Task: estimate the r2SCAN+rVV10 result for monoclinic francium indium bromide (FrIn4Br5) (space group C2/m).
Answer: energy above hull 88 meV/atom, density 4.77 g/cm³ and formation energy with spin-orbit coupling -0.906 eV/atom

Q: What does r2SCAN give for trigonal CdSbAsO6 (space group P-31c)?
A: The electrons per atom (filled shells, As 4s) is 0.7, the band centre from the valence band top (filled shells, As 4s) is -9.22 eV, the electrons per atom (filled shells, As 4p) is 1.1, the band centre from the valence band top (filled shells, As 4p) is -4.99 eV, the electrons per atom (filled shells, O 2p) is 5.0 and the band centre from the valence band top (filled shells, O 2p) is -2.28 eV.

Q: What does r2SCAN+rVV10 give for triclinic C32H28N4NiO8 (space group P-1)?
A: The elastic constant (C11) is 19.0 GPa, the elastic constant (C12) is 20.5 GPa, the elastic constant (C13) is 9.4 GPa, the elastic constant (C22) is 61.8 GPa, the elastic constant (C23) is 19.5 GPa and the elastic constant (C33) is 22.0 GPa.

Q: What does r2SCAN+SOC give for rhombohedral rubidium thallium indium fluoride (RbTl2In3F12) (space group R-3m)?
A: The valence spin splitting is 0.00 meV, the valence spin splitting coefficient α is 0.00 eV Å, the conduction spin splitting is 0.00 meV and the conduction spin splitting coefficient α is 0.00 eV Å.

Task: estimate the r2SCAN result for rhombohedral strontium aluminum germanide (Sr14Al8Ge3) (space group R-3).
Answer: elastic constant (C15) 0.1 GPa

Q: What does r2SCAN+U give for cubic lithium copper actinium fluoride (Li4Cu3AcF12) (space group Im-3)?
A: The site moments (Cu) is 0.55 μB.

Q: What does r2SCAN+rVV10 give for tetragonal La2Sc2CBi2 (space group I4/mmm)?
A: The mean Bader charge (La) is 1.36 e, the mean Bader charge (Sc) is 1.55 e, the mean Bader charge (C) is -2.18 e and the mean Bader charge (Bi) is -1.82 e.

Task: estimate the r2SCAN result for tetragonal uranium tungsten carbide (UW4C4) (space group P4/m).
Answer: states at the Fermi level per eV per atom of its element (U 6d) 0.14, states at the Fermi level per eV per atom of its element (U 5f) 1.18, states at the Fermi level per eV per atom of its element (W 5d) 0.54 and states at the Fermi level per eV per atom of its element (C 2p) 0.14

Q: What does r2SCAN give for orthorhombic Sr3AgAl4 intermetallic (space group Pmmn)?
A: The states at the Fermi level is 0.43 per eV per atom.

Q: What does r2SCAN give for tetragonal Ta3W5 intermetallic (space group P4/mmm)?
A: The states at Fermi level with spin-orbit coupling is 0.44 per eV per atom and the cohesive energy with spin-orbit coupling is 7.68 eV/atom.

Task: estimate the r2SCAN+rVV10 result for triclinic C14H4Br10 (space group P-1).
Answer: electrons per atom (filled shells, C 2p) 3.0, electrons per atom (filled shells, H 1s) 0.7, band centre from the valence band top (filled shells, H 1s) -5.14 eV, electrons per atom (filled shells, Br 4p) 5.0 and band centre from the valence band top (filled shells, Br 4p) -2.59 eV

Q: What does r2SCAN give for monoclinic lanthanum tin fluoride (LaSnF7) (space group P21/c)?
A: The field gradient Vzz (La) is -8.20 ×10²¹ V/m², the field gradient's asymmetry (La) is 0.55, the quadrupole coupling size (La) is 40.8 MHz, the highest NQR line (La) is 8.48 MHz, the field gradient Vzz (Sn) is -1.01 ×10²¹ V/m² and the field gradient's asymmetry (Sn) is 0.35.

Q: What does HSE06 give for Ba2La3Si3O12F (space group P63/m)?
A: The theoretical band gap is 6.68 eV.

Task: estimate the r2SCAN+rVV10 result for orthorhombic BaAs2Te4 (space group Fdd2).
Answer: electrons per atom (filled shells, Te 5s) 1.9, band centre from the valence band top (filled shells, Te 5s) -10.75 eV, electrons per atom (filled shells, Te 5p) 4.4 and band centre from the valence band top (filled shells, Te 5p) -2.35 eV

Task: estimate the r2SCAN result for rhombohedral YNi4ZnSn2 intermetallic (space group R-3m).
Answer: formation energy -0.31 eV per atom

Q: What does r2SCAN give for trigonal palladium iridium fluoride (PdIr2F9) (space group P321)?
A: The shear modulus is 23.5 GPa, the Young's modulus is 58.1 GPa, the Poisson ratio is 0.24, the density is 6.73 g/cm³, the hydrostatic bulk modulus is 31.3 GPa and the universal anisotropy index is 5.3.